Task: estimate the PBE result for PtPd3Si4 in P4mm.
Answer: formation enthalpy -0.52 eV atom⁻¹

Q: What does MACE-MPA-0 (machine-learned potential) give for BaAg₅ in #191?
A: The lowest Γ-point phonon frequency excluding acoustic modes (imaginary reported as negative) is 33.08 cm⁻¹.

Q: What does r2SCAN+rVV10 give for HfMoCo₂Si₂ in #31?
A: The DOS near EF (about ±0.4 eV) is 0.518 states/eV per atom.

Q: What does PBEsol give for KFeSe2 in C2/c (+0.75% biaxial strain in the (001) plane)?
A: The magnetic moment per atom is 0.00 μ_B/atom.